Calculated properties

AlIr2W, (110)-oriented slab, thickness ≈ 10 Å by DFT (LDA) => E_vac − EF 4.8 eV